DFT results

HSE06 gives a (100)-oriented Sc2MnGe2 surface (P4/mbm, #127) (13.0-Å-thick slab) (remark: not the ground state) an electron work function of 3.28 eV.
HISS+SOC gives a (110) film of YPdNiIn (about 9 Å thick) an electron work function of 3.40 eV.
PBEsol predicts that a (110)-cut slab of Ti3V (thickness ~11 Å, Hf replacing the outermost Ti atoms) has an electron work function of 3.21 eV.
HSE06 gives a (100)-oriented BaAuIn2Ge surface (I4mm, #107) (9.3-Å-thick slab) an electron work function of 3.63 eV.
HSE06 predicts that a (110)-cut slab of YAuCuIn (thickness t ≈ 10 Å) has an electron work function of 3.76 eV.
PBEsol gives a (101)-oriented BaScAu surface (P4/nmm, #129) (12.1-Å-thick slab) an electron work function of 3.14 eV.
HSE06 predicts that the (100) surface of ZrTiTe3 (P21/m) (13.5 Å film) (remark: doubtful: this k-mesh is coarse for a metal) has an electron work function of 5.12 eV.
TASK gives a (10-10)-oriented ScPdGa surface (P-62m, #189) (12.6-Å-thick slab) an electron work function of 3.26 eV.
PBEsol gives a (010)-oriented HfZr2TiN2 surface (Amm2, #38) (11.4-Å-thick slab) an electron work function of 3.37 eV.
MS-B86bl predicts that a (001)-cut slab of Ba2LaO3 (thickness ≈ 12 Å, indices referred to the ordered cell, Ca substituted for the outermost Ba) has an electron work function of 2.68 eV.
PBEsol+SOC gives a (110)-oriented TiNiAl2 surface (P4/mmm, #123) (4.0-Å-thick slab) an electron work function of 4.36 eV.
r2SCAN predicts that a (001)-oriented Nb2Sn3 surface (Cmce, #64) (7.1-Å-thick slab) has an electron work function of 4.25 eV.
r2SCAN+rVV10 gives a (001)-oriented NbSi surface (P2_13, #198) (5.0-Å-thick slab) an electron work function of 3.94 eV.
HSE06 predicts that a neutral Mo vacancy (next to 5 S and 1 Te) in a sheet of Mo3S5Te (27-atom cell) (remark: doubtful) has an electron work function of 5.03 eV.
HSE06 gives a (0001)-oriented Au2Ga2Sb surface (P6_3/mmc, #194) (12.8-Å-thick slab) an electron work function of 4.22 eV.
PBEsol predicts that a (010)-oriented AgCuAu2Sn2 surface (Cmme, #67) (6.6-Å-thick slab) (remark: doubtful) has an electron work function of 4.45 eV.
PBEsol gives a (10-11)-oriented PtAu8Ag6 surface (R-3, #148) (11.7-Å-thick slab) an electron work function of 4.67 eV.
LDA predicts that the (100) surface of MoPd2 (Cmcm) (16.4 Å film) has an electron work function of 5.39 eV.
LDA gives a (100) film of HfGeTe (about 10 Å thick) an electron work function of 4.61 eV.
In the lab, Fe (Im-3m) shows a work function of 4.4 eV ((001) face, approximate value). vdW-DF-C09 gives the (001) facet of iron (Fe) (Fm-3m, #225) (10.2-Å-thick slab) an electron work function of 4.67 eV.
PBEsol predicts that a (11-20)-oriented V2CS surface (R-3m, #166) (6.1-Å-thick slab) has an electron work function of 4.26 eV.
PBEsol predicts that a (010)-oriented ScPd6Ga2 surface (C2/m, #12) (9.0-Å-thick slab) has an electron work function of 4.53 eV.
PBEsol predicts that a (110)-oriented NbMo2Pt surface (Ama2, #40) (10.2-Å-thick slab) has an electron work function of 4.41 eV.
r2SCAN predicts that a freestanding sheet of TaPtS2Se2 (Cm, #8) (1 layer thick) (remark: doubtful) has an electron work function of 4.81 eV.